First-principles data

When CdNi2Ti2 in #127 is calculated with r2SCAN meta-GGA, the density is 7.45 g/cc, the energy above the convex hull of competing phases is -10 meV per atom, the crystal binding energy relative to isolated atoms is 4.27 eV/atom and the density of states at the Fermi energy is 0.58 per eV per atom.

When In13Ni4Th3 in #223 is calculated with r2SCAN meta-GGA, the density is 9.12 g/cc, the energy above the convex hull of competing phases is 10 meV per atom, the crystal binding energy relative to isolated atoms is 3.74 eV/atom and the density of states at the Fermi energy is 0.39 per eV per atom.